Simulation summary

r²SCAN+D3(BJ)-ATM predicts that a neutral missing indium atom (v(In)) in ordered In0.5Ga0.5F3 (No. 163) (48-atom cell, from the pure elements) (remark: doubtful: it includes the strain energy of another functional's geometry) has a formation energy E_f of 14.48 eV.